Simulation summary

trigonal K6O2S (P-31m), at 3 GPa; PBEsol0; mean atomic volume 26.0 Å^3/atom